Simulation summary

LAK predicts that Ru2CoAl4 (R-3m) has a formation energy per atom of -0.46 eV atom⁻¹.